Simulation summary

DFT-PBEsol run on Pb4SnSeTe4 [R3m] (remark: doubtful) finished: harmonic mean of the directional hole effective masses = 0.085 m₀